Calculated properties

| compound | case | theory | remark | quantum zero-point correction to the diffusion activation energy [eV] |
|---|---|---|---|---|
| excess sulfur atom in a-TiSi | mean over cells | r²SCAN | not checked against measurements; a site's energy may be too low, if the glass itself settled; a most stable site has a host atom moved to another place, and a lower one may have been missed; one hop may have a higher saddle; an unconverged hop may be higher; a learned potential made the glass | -0.01 |
| excess oxygen atom in a-Ta₅₀N₃₂O₁₈ | mean over cells | r²SCAN | not checked against measurements; the glass itself settled at a site, which makes this unsure; a most stable site has a host atom moved to another place, and a lower one may have been missed; the chain of hops may not join up in DFT; exchange with the host's own atoms wasn't searched, and may be easier; a learned potential made the glass | -0.02 |